compound, symmetry, method, result
tetragonal CoAl2, #139, r2SCAN meta-GGA, log-log slope of magnetic moment versus volume 1.43; bulk modulus B 143 GPa
Y3RhPt, P21/c, r2SCAN meta-GGA, d_NN(Y–Rh) 2.76 Å; d_NN(Y–Pt) 2.82 Å